First-principles data

CdB2SiO6 (space group No. 148) | DD-PBE0 | calculated electronic band gap 7.5 eV
ordered AlP0.25As0.75 (space group No. 160), +2% biaxial strain in the (0001) plane, other dimensions held | DD-r2SCANH | calculated electronic band gap 2.3 eV